- gaseous SiMe3(OtBu), name: (tert-butoxy)trimethylsilane: G0W0@ωB97X-D3(BJ)//ωB97X-D3(BJ) BE of occupied level 13 (levels counted from the highest, degeneracies grouped) 19.0 eV
- gaseous ScH(OiPr)2, name: hydridodiisopropoxoscandium: G0W0@ωB97X-D3(BJ)//ωB97X-D3(BJ) (remark: not checked against measurements) BE of occupied level 13 (levels counted from the highest, degeneracies grouped) 24.3 eV, BE of occupied level 14 (levels counted from the highest, degeneracies grouped) 29.8 eV, BE of occupied level 15 (levels counted from the highest, degeneracies grouped) 38.8 eV
- gaseous RuCl2(CO)2, name: dicarbonyldichlororuthenium: G0W0@ωB97X-D3(BJ)//ωB97X-D3(BJ) (remark: not checked against measurements) BE of occupied level 13 (levels counted from the highest, degeneracies grouped) 24.2 eV, BE of occupied level 14 (levels counted from the highest, degeneracies grouped) 36.1 eV
- gaseous Hnacnac, name: N,N'-dimethyl-2,4-pentanediimine (enamine): G0W0@ωB97X-D3(BJ)//ωB97X-D3(BJ) BE of occupied level 13 (levels counted from the highest, degeneracies grouped) 15.5 eV, BE of occupied level 14 (levels counted from the highest, degeneracies grouped) 15.9 eV, BE of occupied level 15 (levels counted from the highest, degeneracies grouped) 16.4 eV, BE of occupied level 16 (levels counted from the highest, degeneracies grouped) 17.7 eV, BE of occupied level 17 (levels counted from the highest, degeneracies grouped) 18.6 eV